HSE06-D3(BJ)//r2SCAN+rVV10 predicts that trimethoxy(phenyl)silane adsorbed on methylated amorphous SiO2 (a model of SiOCH), with 2.8 Si-CH3 and 1.4 OH per nm² (1.45 nm² cell) (remark: not checked against measurements; one patch of a glass that a learned potential made; the slab may have a lower form) has an adsorption energy for molecular (undissociated) adsorption, negative if favorable of -1.29 eV. rev-vdW-DF2//r2SCAN+rVV10 predicts that 1,2-ethanedithiol adsorbed on amorphous Si3N4 with 4.3×10¹⁴ cm⁻² NH2 and 4.3×10¹⁴ cm⁻² NH (slab cell with a surface area of 1.16 nm²) (remark: not checked against measurements; one patch of a glass that a learned potential made; the slab has a lower form) has an adsorption energy for molecular (undissociated) adsorption, negative if favorable of -0.74 eV. optB88-vdW//r2SCAN+rVV10 predicts that bis(ethylcyclopentadienyl)ruthenium adsorbed on a full inhibitor layer of butylphosphonic acid (bound by BuPO3H2 → PC4H10O3* + ½ H2; 5.4 per nm²) on bare W(110) surface (slab cell with a surface area of 1.48 nm²) (remark: not checked against measurements) has an adsorption energy for molecular (undissociated) adsorption, negative if favorable of -0.75 eV. optB88-vdW//r2SCAN+rVV10 gives TiCl4 adsorbed on a full inhibitor layer of acetic acid (bound by AcOH → C2H3O2* + ½ H2; 7.6 per nm²), less one molecule per cell, on bare Ru(0001) surface (slab cell with a surface area of 1.57 nm²) (remark: not checked against measurements) an adsorption energy for molecular (undissociated) adsorption, negative if favorable of -0.74 eV. r2SCAN+rVV10 predicts that tricarbonyl(cycloheptatriene)molybdenum adsorbed on a full inhibitor layer of butylphosphonic acid (bound by BuPO3H2 → PC4H10O3* + ½ H2; 5.9 per nm²) on bare Mo(110) (1.54 nm² cell) (remark: not checked against measurements) has an adsorption energy for molecular (undissociated) adsorption, negative if favorable of -0.49 eV. rev-vdW-DF2//r2SCAN+rVV10 gives bis(cyclopentadienyl)dimethylhafnium adsorbed on a-HfO2 slab with 6.7 surface OH per nm² (slab cell with a surface area of 1.19 nm²) (remark: not checked against measurements; one patch of a glass that a learned potential made) an adsorption energy for molecular (undissociated) adsorption, negative if favorable of -1.01 eV. rev-vdW-DF2//r2SCAN+rVV10 predicts that MoCl5 adsorbed on a full inhibitor layer of acetylacetone (enol) (bound by Hacac + OH* → C5H7O2* + H2O; 2.8 per nm²) on wurtzite CoO(0001) with 5.7 bridging OH per nm² (a model of cobalt's native oxide) (1.40 nm² cell) (remark: not checked against measurements; a surface atom is drawn up, over an unknown barrier; includes a rearrangement of the surface; its electronic state is in doubt; this method nearly closes the oxide's gap) has an adsorption energy for molecular (undissociated) adsorption, negative if favorable of -3.04 eV. rev-vdW-DF2//r2SCAN+rVV10 gives MoO2Cl2 adsorbed on a full inhibitor layer of pyridine (bound by pyridine → C5H4N* + ½ H2; 4.7 per nm²), less one molecule per cell, on bare Cu(111) surface (slab cell with a surface area of 1.48 nm²) (remark: not checked against measurements; the inhibitors move aside, over an unknown barrier) an adsorption energy for molecular (undissociated) adsorption, negative if favorable of -1.09 eV. optB88-vdW//r2SCAN+rVV10 gives tetrakis(ethylmethylamido)hafnium adsorbed on a-Ta2O5 slab with 4.7 surface OH per nm² (slab cell with a surface area of 1.27 nm²) (remark: not checked against measurements; crowded by its periodic images; one patch of a glass that a learned potential made; the slab has a lower form) an adsorption energy for molecular (undissociated) adsorption, negative if favorable of -2.23 eV. optB88-vdW//r2SCAN+rVV10 predicts that Mo(CO)6 adsorbed on a full inhibitor layer of CF3COOH (bound by CF3COOH + OH* → C2O2F3* + H2O; 3.6 per nm²) on a-Al2O3 slab with 7.2 surface OH per nm² (slab cell with a surface area of 1.11 nm²) (remark: not checked against measurements; one patch of a glass that a learned potential made; the slab has a lower form) has an adsorption energy for molecular (undissociated) adsorption, negative if favorable of -0.79 eV. optB88-vdW//r2SCAN+rVV10 predicts that MoO2Cl2 adsorbed on a full inhibitor layer of bis(dimethylamino)dimethylsilane (bound by SiMe2(NMe2)2 + H* → SiC4H12N* + C2H7N; 2.0 per nm²) on amorphous TiO2 with 4.1 OH per nm² (1.46 nm² cell) (remark: not checked against measurements; one patch of a glass that a learned potential made) has an adsorption energy for molecular (undissociated) adsorption, negative if favorable of -1.18 eV. rev-vdW-DF2//r2SCAN+rVV10 gives (benzene)(1,3-cyclohexadiene)ruthenium adsorbed on a full inhibitor layer of butanethiol (bound by BuSH → C4H9S* + ½ H2; 5.6 per nm²), less one molecule per cell, on bare TiN(100) (1.78 nm² cell) (remark: not checked against measurements; the reference layer relaxed to a lower form) an adsorption energy for molecular (undissociated) adsorption, negative if favorable of -0.55 eV.